* reaction 3 Pt(MeCp)(CH3)3(g) + 1/2 Si2Cl6(g) → Pt3Si(s) + 3 cyclo[C(CH2)CHCHCHCH](g) + 9/4 C2H4(g) + 9/2 CH4(g) + 3 HCl(g): ωB97M-V with measured sublimation enthalpies and rev-vdW-DF2's formation energy of the solid (remark: this method missed its lab check) reaction enthalpy at 298 K -2.15 eV
* elementary step Mo(CO)* + * → Mo* + CO* on Mo(110): rev-vdW-DF2 (remark: this method missed its lab check; the top lies below the separated reactants or products) activation barrier from the adsorbed reactant 0.18 eV
* surface-bound SiCl on the mixed Co/Si-terminated (110) plane of CoSi$_2$, A = 1.21 nm²: optB88-vdW//rev-vdW-DF2 (remark: not checked against measurements) mean formation energy per adsorbate (0.8 per nm², against SiH4(g), HCl(g) and H2(g)) -1.58 eV, mean formation energy per adsorbate (6.6 per nm², against SiH4(g), HCl(g) and H2(g)) -1.65 eV, mean formation energy per adsorbate (7.4 per nm², against SiH4(g), HCl(g) and H2(g)) -1.62 eV, mean formation energy per adsorbate (9.9 per nm², against SiH4(g), HCl(g) and H2(g)) -1.44 eV
* bare TiN(100), reaction MoOCl4 → MoOCl3* + Cl*, 1.16 nm² cell, gas at 10 Pa: transition-state theory on r²SCAN+rVV10 (remark: this method missed its lab check on sticking probabilities; other bonds change too) log10 of the reverse rate constant in s⁻¹ (250 °C) 3.4
* Si(100)-(2×1), with one H on each dimer atom, loss peak (mostly the Si-H stretch of SiH bonded to three Si) in the infrared difference spectrum (after less before, reacting groups only, field normal to the surface, 20 cm-1 line width) of the step Si-H* + HfCl4 → Si-HfCl3* + HCl, 1.2 nm² cell: r²SCAN+rVV10 (remark: not checked against measurements; this method's intensities are noisy on Si and Ge, and weak ones by twofold or more; the product may have lower forms) infrared intensity lost (per cell, as that of one line of the same height) 17 km/mol
* B1 magnesium oxide, silver atom occupying a magnesium lattice site (Ag$_{Mg}$), N$_{defect}$ = 1e20 cm^-3, charge state -1, free-carrier scattering omitted: r²SCAN + T-matrix and Boltzmann transport (remark: this method missed its lab check on dopants that give free carriers; the defect's scattering is probably a little low) lattice thermal conductivity at 300 K (free paths limited by boundaries to 20 nm) 16.7 W/(m K), lattice thermal conductivity at 300 K (free paths limited by boundaries to 100 nm) 25.5 W/(m K), lattice thermal conductivity at 300 K (free paths limited by boundaries to 1000 nm) 32.7 W/(m K)
* gas-phase ion-pair formation e⁻ + MgCp(SMe) → Mg(SMe)⁺ + Cp⁻ + e⁻: ωB97M-V//ωB97X-D3(BJ) (remark: not checked against measurements) thermochemical threshold energy at 0 K 8.80 eV
* gas-phase dissociative electron attachment e⁻ + NiH(dmap) → Ni(dmap) + H⁻, dmap: 1-dimethylamino-2-propoxo: r²SCAN-D4//ωB97X-D3(BJ) (remark: not checked against measurements) thermochemical threshold energy at 0 K 2.33 eV
* V_O defect in the interface region of a-Al$_2$O$_3$ on a-SiO$_2$, a-Al$_2$O$_3$, 4.1 Å from interface 2, 3-Al-bonded site, E$_F$ at a-Al$_2$O$_3$ VBM, chemical potential from the O$_2$ molecule: HISS (remark: one site in one model; not checked against measurements) formation energy (charge 0) 6.68 eV
* reaction Ru(EtCp)2* → Ru(cyclo[C(CH2CH2)CHCHCHCH])(EtCp)* + H* on Ru(10-11): harmonic transition-state theory on optB88-vdW//rev-vdW-DF2 (remark: the same calculation in rev-vdW-DF2 missed its lab check on barriers) log10 of the forward rate constant in s⁻¹ (200 °C) 4.6, log10 of the forward rate constant in s⁻¹ (300 °C) 5.9, log10 of the forward rate constant in s⁻¹ (400 °C) 6.9, log10 of the backward rate constant in s⁻¹ (300 °C, per site at unit coverages) -15.2, log10 of the reaction probability per collision from the gas (300 °C) 0.0
* CH$_3$CH(CH$_3$)OH on W(110): detailed balance with unit sticking on optB88-vdW//rev-vdW-DF2 (remark: the same calculation in rev-vdW-DF2 missed its lab check on binding energies) log10 of the desorption rate constant in s⁻¹ (200 °C) 5.5, log10 of the desorption rate constant in s⁻¹ (300 °C) 7.4, log10 of the desorption rate constant in s⁻¹ (400 °C) 8.7
* reaction 1/2 [Ta(CH3O)5]2(g) + 5 Al(C2H5)3(g) → Ta(s) + 5 Al(C2H5)2(CH3O)(g) + 5/2 C2H4(g) + 5/2 C2H6(g): r²SCAN+rVV10//rev-vdW-DF2 (remark: this method missed its lab check, putting depositions too far uphill) electronic reaction energy 1.07 eV, reaction free energy with each gas at 1 bar (200 °C) -2.31 eV, reaction free energy with each gas at 1 bar (300 °C) -2.99 eV, reaction free energy with each gas at 1 bar (400 °C) -3.65 eV
* GaN(000-1) with co-adsorbed H on surrounding sites, reaction CH3* → CH3(g) (desorption of a radical) at a surface N atom, fractional H surface coverage 0.75, N-H at a neighbouring site, slab supercell with 1.05 nm² surface area per side: r²SCAN+rVV10 (remark: not checked against measurements) desorption energy 3.64 eV
* monoclinic P21/c ZrO$_2$ with 12.5% cation-site In doping and 3.12% of O sites vacant for charge compensation, zero external stress, random alloy modelled by one Zr$_{28}$In$_4$O$_{62}$ SQS: DFT (LDA) (remark: not checked against measurements) shortest edge of the pseudocubic cell 5.121 Å, middle edge of the pseudocubic cell 5.161 Å, longest edge of the pseudocubic cell 5.276 Å
* a-HfO$_2$ surface, F surface density 6.7 nm⁻², ligand transfer F* + SiHCl(CH3)2 → Cl* + SiHF(CH3)2, which hands Cl to a top Hf atom (originally bonded to 5 F and 1 O), cell area 1.19 nm²: rev-vdW-DF2//r²SCAN+rVV10 (remark: r2SCAN+rVV10 missed its lab check on barriers; a higher saddle may lie on the way; one patch of a glass that a learned potential made; the barrier may be largely the molecule's release from another site; the surface is metastable, as it has a lower form) activation barrier (from the adsorbed state) 1.02 eV, transition-state energy (relative to the separated reactants) 0.17 eV, reverse barrier (from the adsorbed products) 0.70 eV, overall barrier (largest rise from any state to a later one, desorption included) 1.02 eV
* H loss from SiH$_3$Br* to give SiH$_2$Br* and H* on Si-terminated C49-TiSi$_2$(021) (a axis shortest, b axis longest): RPBE//rev-vdW-DF2 (remark: the saddle has no imaginary mode on a rigid slab) energy of the transition state relative to the gas-phase reactant 0.43 eV
* single Rh atom on suspended single-layer 1H-WS$_2$ with one V_S in the top face, at its adsorption site for approach from above: r²SCAN+rVV10 (remark: this method missed its lab check) height above the sheet's mid-plane 1.89 Å
* amorphous InGaZnO4 of low density (4.75 g/cm³), 96 O atoms, defect-free, quenched sample 2: DFT (r2SCAN) (remark: not checked against measurements; a learned potential made the glass) standard deviation over atoms of the initial-state O 1s shift 0.39 eV, lowest initial-state O 1s binding-energy shift (relative to their mean) -0.77 eV, highest initial-state O 1s binding-energy shift (relative to their mean) 1.26 eV
* aluminum substituting for a threefold-coordinated silicon atom bonded to three nitrogen atoms close to the interface of SiO$_2$ on Si$_3$N$_4$, 2.0 angstroms inside the Si$_3$N$_4$ (amorphous) from interface 1: hybrid DFT (HSE06) (remark: one site in one model) net spin moment (charge state -2) 0.00 μB, length of the Al atom's shortest bond, to N (charge state -2) 1.755 Å, intrinsic atomic orbital (IAO) charge of the Al atom (charge state -2) 1.25 e
* gaseous RhCl⁻, doublet, anion of: rhodium monochloride: ωB97M-V//ωB97X-D3(BJ) (remark: spin-contaminated) electronic energy of the quartet relative to the doublet 0.23 eV
* bare monoclinic ZrO2(-111), etch step (*F)3(*O)2(*OH)ZrF → the surface without it + ZrF4(g) (ZrF4 leaving; once the site has reacted with 4 HF), 1.33 nm² cell: RPBE//r²SCAN+rVV10 (remark: not checked against measurements; other bonds change too) reaction energy (to the separated products, at the best site found) 0.37 eV
* IrO(CH$_2$CHCHCH$_2$) on Ir(211): rev-vdW-DF2 net Bader charge on the adsorbate -0.40 e, work function change on adsorption (one adsorbate per 1.09 nm²) -0.58 eV, highest harmonic wavenumber of the adsorbate 3108 cm-1
* ionizing electron–GeH$_3$(SiH$_3$) collision producing GeH$_3$ + SiH$_3$⁺ + 2e in the gas phase: B2GP-PLYP-D3(BJ)//ωB97X-D3(BJ) (remark: not checked against measurements) thermochemical threshold energy at 0 K 11.13 eV
* the aqueous cleavage of the Si-Cl bond of SiH2(SiH3)-Cl (a cluster model of silicon after a halogen's etch) by acid hydrolysis with H3O⁺, 3 further explicit waters, etchant at 1 mol/L, associative path: ωB97M-V/SMD//B3LYP-D4 (remark: this method missed its lab check; probably too high, as the hydronium must stay beside the bond) gas-phase electronic part of the Gibbs energy barrier at 25 °C 101.0 kJ/mol, continuum solvation part of the Gibbs energy barrier at 25 °C -97.3 kJ/mol, zero-point part of the Gibbs energy barrier at 25 °C 5.6 kJ/mol, thermal enthalpy part of the Gibbs energy barrier at 25 °C -5.5 kJ/mol, entropic (-TΔS) part of the Gibbs energy barrier at 25 °C 62.7 kJ/mol
* gas-phase dissociative electron attachment e⁻ + B(tBu)Cl2 → B(tBu)Cl⁻ + Cl: B2GP-PLYP-D3(BJ)//ωB97X-D3(BJ) (remark: not checked against measurements) thermochemical threshold energy at 0 K 4.56 eV
* bare Rh(111), surface Rh atom (bonded to 9 Rh, and to C and Al of the adsorbate; 0.2 Å above the adsorbate-free surface's top heavy atom) beside reacted AlHMe2 (split into C2H6Al (on Rh) and H (on Rh)), coverage 1.01 per nm²: r²SCAN+rVV10 (remark: other products may be lower) shortest bond length Rh-Rh 2.66 Å, longest bond length Rh-Rh 2.83 Å, bond length Rh-C (to the adsorbate) 2.14 Å, bond length Rh-Al (to the adsorbate) 2.49 Å
* rutile TiO$_2$ with 2 Ti replaced by Y and 1 oxygen vacancy in a supercell of 8 formula units, (110) film with in-plane lattice fixed to IrO$_2$, most favorable arrangement found, space group Cm, No. 8: DD-PBE0 on r²SCAN+rVV10 geometries (remark: not checked against measurements; the rutile cell is partly reconstructed; for one orientation of the dopants) calculated band gap 4.4 eV
* ZrO$_2$ in the tetragonal P42/nmc structure with Ba replacing 3.12% of the cations, charge-balanced by vacancies on 1.56% of the O sites, in-plane cell vectors of the polar phase's (111) plane scaled by +1% biaxial strain, own orientation of lowest energy, one special quasi-random Zr$_{31}$BaO$_{63}$ cell: DFT (LDA) (remark: the same calculation in r2SCAN+rVV10 missed its lab check; the tetragonal cell is distorted, and is tetragonal only on average) mean static permittivity (at fixed strain) 31.3, static permittivity normal to the film (at fixed strain, with its fourfold axis at about 55° to the film's normal) 29.7, lowest principal static permittivity (at fixed strain) 23.9, middle principal static permittivity (at fixed strain) 32.9, highest principal static permittivity (at fixed strain) 37.2
* the gas-phase dissociative ionization e⁻ + Ru(NMe2) → Ru⁺ + NMe2 + 2 e⁻: B2GP-PLYP-D3(BJ)//ωB97X-D3(BJ) (remark: not checked against measurements; an atom's spin-orbit lowering may be too small) thermochemical threshold energy at 0 K 9.45 eV
* amorphous 2:2:1 indium-gallium-zinc oxide, H atom (of a hydroxyl; nearest O at 0.972 and 2.03 Å; its O has Ga at 1.88 Å (which has 4 O), In at 2.13 Å (5 O)) at interstitial H (charge -1; as a hydroxyl; nearest metals Ga at 2.3 Å, In at 2.7 Å, Ga at 2.9 Å, In at 2.9 Å and Ga at 2.9 Å): HSE06 on r²SCAN geometries (remark: such values missed their lab check, which had only other elements; a learned potential made the glass; metals trap two of the electrons, and in HSE06 such forms are almost never as stable as charge +1) quadrupole coupling C_Q of ²H 0.279 MHz, field-gradient asymmetry η 0.09
* W substituting for one Cu atom at a depth of 2.5 Å in Cu(110): r²SCAN+rVV10 on rescaled rev-vdW-DF2 geometries (remark: the same calculation in rev-vdW-DF2 missed its lab check on pure metals) substitution energy (W taken from solid W, Cu returned to solid Cu) 2.22 eV, segregation energy (from the like site 3.7 Å deep, negative if this site is favored) -0.04 eV
* the third intermediate in the aqueous oxidation of the Ge-Si bond of Ge(SiH3)(OH)2-SiH3 (a cluster model of SiGe) by H2O2 with F⁻, 3 further explicit waters, etchant at 1 mol/L, its parts already together, multistep oxidation; at this point: with the bond broken and nothing in its place: B3LYP-D4/C-PCM Ge-Si distance (bond to the leaving group) 5.424 Å